HSE06 run on lithium oxide (Li2O) (Pnma), (101) surface, Li2O termination above Li, from the bulk band edges (remark: The electron affinity lies outside the usual range, so it may be wrong) finished: electron affinity χ = -4.26 eV
r2SCAN run on CrSnO4 (P2_1/c) finished: net magnetization = 0.33 μB per atom